Simulation summary

Co3Ni (space group Pmmn) was studied in MACE-MPA-0 (machine-learned potential) (remark: without LO-TO splitting), where its highest phonon wavenumber at q = 0 (without LO–TO splitting) equals 261 cm^-1.
InGaSb2 (110) (space group No. 26) (11.6 Å thick film) was studied in MS0, where its ionization potential (IP) equals 4.58 eV.
Neutral antisite vanadium on the gold sublattice in V3Au2 (space group No. 139) (Au-rich limit, 25-atom supercell) was studied in DFT (PBEsol), where its ΔE_f equals 0.91 eV.
Within DFT (PBEsol), a neutral oxygen-site vacancy (V_O) (next to 2 Ir and 1 Ru) in RuIrO4 (space group No. 65) (24-site supercell) is found to have a near-Fermi-level density of states (DOS, window half-width ≈ 0.4 eV) of 0.537 states/eV per atom.
Lead substituting for zirconium (Pb_Zr) in Zr2Ti3CrN6 (space group No. 2) (1 of 4 replaced) was studied in hybrid DFT (HSE06) (remark: doubtful), where its maximum spin magnetic moment on a single atom equals 2.739 μ_B.
LaIrGeN (100) (space group No. 129) (12.1 Å thick film) was studied in DFT (r2SCAN), where its calculated band gap E_g equals 0.00 eV.
Zn2InSb2 (space group No. 164) was studied in DFT (PBEsol), where its V/N equals 24.3 Å3/atom.
Within DFT-LDA, vanadium substituting for niobium in NbMoSeTe3 (space group No. 156) (1 of 4 replaced) is found to have a near-Fermi-level density of states (DOS, window half-width ≈ 0.4 eV) of 0.556 states/eV per atom, a DOS spin polarization near E_F of -3.02 %, a total magnetic moment per cell of 2 μ_B and a maximum spin magnetic moment on a single atom of 0.959 μ_B.
IrPt (10-11) (space group No. 166) (4.7 Å thick film) was studied in MGGAC, where its near-Fermi-level density of states (DOS, window half-width ≈ 0.2 eV) equals 1.238 states/eV per atom.
CoPtSi (110) (space group No. 216) (9.6 Å thick film) was studied in MACE-MPA-0 (machine-learned potential), where its surface energy γ equals 1.76 J/m2.
An isolated sheet of PoHgSe2 (space group No. 12) (1 monolayer) was studied in DFT-LDA, where its ionization potential (IP) equals 5.63 eV.
Within DFT (PBEsol), Ta2V2CN3 (11-20) (space group No. 156) (6.2 Å thick film) is found to have a near-Fermi-level density of states (DOS, window half-width ≈ 0.2 eV) of 0.538 states/eV per atom.